Simulation summary

* ordered In<sub>0.5</sub>Ga<sub>0.5</sub>P<sub>0.5</sub>Sb<sub>0.5</sub> in Pm, no. 6, +1.5% (001) biaxial strain: DFT-PBE longest Ga–neighbour distance in the first coordination sphere 2.730 angstrom, ε<sub>⊥</sub> (normal to the (001) plane) -1.007 %
* Cu<sub>6</sub>GaPb in Pmm2, no. 25, uniaxially strained by -1% along [100]: DFT-PBEsol longest Ga–neighbour distance in the first coordination sphere 2.837 angstrom, avg. transverse strain ε<sub>T</sub> 0.472 %
* ordered MgGa<sub>0.5</sub>Al<sub>1.5</sub>O<sub>4</sub> in C2/m, no. 12, -1.6% (100) biaxial strain: DFT-PBE longest Ga–neighbour distance in the first coordination sphere 2.019 angstrom, ε<sub>⊥</sub> (normal to the (100) plane) 1.438 %
* ordered In<sub>0.2</sub>Ga<sub>0.4</sub>Al<sub>0.4</sub>As in Cm, no. 8, -2% (001) biaxial strain: DFT-r2SCAN longest Ga–neighbour distance in the first coordination sphere 2.456 angstrom, ε<sub>⊥</sub> (normal to the (001) plane) 1.538 %